First-principles data

Cd₂ZnHgS₂Se₂ (space group P3m1), 3 + 3 superlattice by Stillinger-Weber (force field) => G_Hill 32.82 GPa, E_VRH 83.88 GPa, ν_VRH 0.278, polycrystalline longitudinal sound velocity 4.253 km/s, transverse elastic wave velocity in the polycrystal 2.359 km/s, Θ_D (elastic) 267.2 K